First-principles data

With PBEsol on HSE06 geometries, we obtain for a pair made of a substitutional germanium impurity at the gallium site and a substitutional manganese impurity at the gallium site in wurtzite GaN (No. 186) (charge +1, spin 2, about C1 symmetry) a total net spin on gallium atoms of 0.14 electrons, a total net spin on germanium atoms of 0.01 electrons, a total net spin on manganese atoms of 3.56 electrons and a total net spin on nitrogen atoms of 0.29 electrons.

Calculations on a pair made of a substitutional tellurium impurity at the phosphorus site and a phosphorus monovacancy in cubic GaP (charge +1, spin 1/2, about C1 symmetry) with DD-PBE0 on HSE06 geometries (remark: this charge is never the stable one) yield a total net spin on gallium atoms of 0.65 electrons, a total net spin on phosphorus atoms of 0.34 electrons and a total net spin on tellurium atoms of 0.01 electrons.

Calculations on a pair made of a substitutional gallium impurity at the magnesium site and a magnesium monovacancy in magnesium oxide (MgO) (No. 225) (charge 0, spin 1/2, about Cs symmetry) with r2SCAN on HSE06 geometries (remark: HSE06, which gave the structure, may spread the hole too far) yield a total net spin on gallium atoms of 0.00 electrons, a total net spin on magnesium atoms of -0.02 electrons and a total net spin on oxygen atoms of 1.02 electrons.

Calculations on a pair made of a substitutional gallium impurity at the silicon site and a silicon monovacancy in zinc-blende SiGe (an ordered alloy, charge 0, spin 1/2, about C1 symmetry) with PBEsol on HSE06 geometries yield a total net spin on gallium atoms of 0.01 electrons, a total net spin on germanium atoms of 0.61 electrons and a total net spin on silicon atoms of 0.38 electrons.

Calculations on a pair made of a substitutional sulfur impurity at the oxygen site and an oxygen monovacancy in beta-Ga2O3 (No. 12) (charge +1, spin 1/2, on the O site with 3 Ga at a mean 1.91 Å and the O site with 3 Ga at a mean 1.91 Å, about C1 symmetry) with r2SCAN on HSE06 geometries (remark: this charge is never the stable one) yield a total net spin on gallium atoms of 0.59 electrons, a total net spin on oxygen atoms of 0.33 electrons and a total net spin on sulfur atoms of 0.08 electrons.

Calculations on Ga on Sn's site next to Zn on Sn's site in rutile SnO2 (P42/mnm) (charge -2, spin 1/2, about Cs symmetry) with DD-PBE0 on HSE06 geometries yield a total net spin on gallium atoms of -0.01 electrons, a total net spin on oxygen atoms of 1.02 electrons, a total net spin on tin atoms of -0.01 electrons and a total net spin on zinc atoms of 0.00 electrons.